Within r2SCAN, LiMgCd6 (space group P-6m2) is found to have a states at the Fermi level per eV per atom of its element (Cd 4d) of 0.004.
Within r2SCAN, ScPt2 (space group I41/amd) is found to have a states at the Fermi level per eV per atom of its element (Sc 3d) of 0.28 and a states at the Fermi level per eV per atom of its element (Pt 5d) of 0.24.
Within r2SCAN, Hf3Cu4Ge2 (space group P-62m) is found to have a states at the Fermi level per eV per atom of its element (Hf 5d) of 0.62, a states at the Fermi level per eV per atom of its element (Cu 3d) of 0.098, a states at the Fermi level per eV per atom of its element (Ge 4s) of 0.008 and a states at the Fermi level per eV per atom of its element (Ge 4p) of 0.11.
Within r2SCAN, FePd (space group P4/nmm) is found to have a states at the Fermi level per eV per atom of its element (Fe 3d) of 0.72 and a states at the Fermi level per eV per atom of its element (Pd 4d) of 0.29.
Sc4O3N (space group Pm-3m) was studied in r2SCAN, where its states at the Fermi level per eV per atom of its element (Sc 3d) equals 0.58, its states at the Fermi level per eV per atom of its element (O 2p) equals 0.056 and its states at the Fermi level per eV per atom of its element (N 2p) equals 0.065.
Within r2SCAN, Cu2SbTe (space group P-6m2) is found to have a states at the Fermi level per eV per atom of its element (Cu 3d) of 0.15, a states at the Fermi level per eV per atom of its element (Sb 5s) of 0.033, a states at the Fermi level per eV per atom of its element (Sb 5p) of 0.80, a states at the Fermi level per eV per atom of its element (Te 5s) of 0.038 and a states at the Fermi level per eV per atom of its element (Te 5p) of 0.38.
Rh7Bi (space group Fm-3m) was studied in r2SCAN, where its states at the Fermi level per eV per atom of its element (Rh 4d) equals 1.12, its states at the Fermi level per eV per atom of its element (Bi 6s) equals 0.11 and its states at the Fermi level per eV per atom of its element (Bi 6p) equals 0.056.
Within r2SCAN, ScNi6Zn6 (space group Immm) is found to have a states at the Fermi level per eV per atom of its element (Sc 3d) of 0.75, a states at the Fermi level per eV per atom of its element (Ni 3d) of 0.51 and a states at the Fermi level per eV per atom of its element (Zn 3d) of 0.013.
Within r2SCAN, HfNbSn (space group I4mm) is found to have a states at the Fermi level per eV per atom of its element (Hf 5d) of 0.51, a states at the Fermi level per eV per atom of its element (Nb 4d) of 0.89, a states at the Fermi level per eV per atom of its element (Sn 5s) of 0.019 and a states at the Fermi level per eV per atom of its element (Sn 5p) of 0.057.
Within r2SCAN, La6MgAg (space group I4/mmm) is found to have a states at the Fermi level per eV per atom of its element (La 5d) of 0.93, a states at the Fermi level per eV per atom of its element (La 4f) of 0.095 and a states at the Fermi level per eV per atom of its element (Ag 4d) of 0.080.
Y2FeIr4Ge3 (space group P-4m2) was studied in r2SCAN, where its states at the Fermi level per eV per atom of its element (Y 4d) equals 0.65, its states at the Fermi level per eV per atom of its element (Fe 3d) equals 0.52, its states at the Fermi level per eV per atom of its element (Ir 5d) equals 0.33, its states at the Fermi level per eV per atom of its element (Ge 4s) equals 0.038 and its states at the Fermi level per eV per atom of its element (Ge 4p) equals 0.33.
Within r2SCAN, Fe3Co3Si2 (space group R3m) is found to have a states at the Fermi level per eV per atom of its element (Fe 3d) of 0.14, a states at the Fermi level per eV per atom of its element (Co 3d) of 0.13 and a states at the Fermi level per eV per atom of its element (Si 3p) of 0.17.
EuYbInS4 (space group Pnma) was studied in r²SCAN+rVV10, where its states at the Fermi level per eV per atom of its element (S 3p) equals 0.087.
Y2Pd3CuGa4 (space group P-4m2) was studied in r2SCAN, where its states at the Fermi level per eV per atom of its element (Y 4d) equals 0.95, its states at the Fermi level per eV per atom of its element (Pd 4d) equals 0.27, its states at the Fermi level per eV per atom of its element (Cu 3d) equals 0.14, its states at the Fermi level per eV per atom of its element (Ga 4s) equals 0.055 and its states at the Fermi level per eV per atom of its element (Ga 4p) equals 0.60.
Within r2SCAN, LaYAgIn (space group F-43m) is found to have a states at the Fermi level per eV per atom of its element (La 5d) of 1.27, a states at the Fermi level per eV per atom of its element (La 4f) of 0.072, a states at the Fermi level per eV per atom of its element (Y 4d) of 1.25, a states at the Fermi level per eV per atom of its element (Ag 4d) of 0.094, a states at the Fermi level per eV per atom of its element (In 5s) of 0.028 and a states at the Fermi level per eV per atom of its element (In 5p) of 0.15.
B2 YIn (space group Pm-3m) was studied in r2SCAN, where its states at the Fermi level per eV per atom of its element (Y 4d) equals 0.63, its states at the Fermi level per eV per atom of its element (In 5s) equals 0.054 and its states at the Fermi level per eV per atom of its element (In 5p) equals 0.17.